Y₂TeH₄ [R3̄m, No. 166] | HSE06 | calculated band gap 1.8 eV